First-principles data

product complex for the gas-phase ligand-exchange reaction WH2(O)Cl2 + AlH3 → WH3(O)Cl + AlH2Cl, multiplicity: singlet by ωB97X-V → O-Al distance (additional bond between the two reactants) 1.89 Å, O-Al Mayer bond order (additional bond between the two reactants) 0.61, total Hirshfeld charge on the first reactant's atoms -0.04 e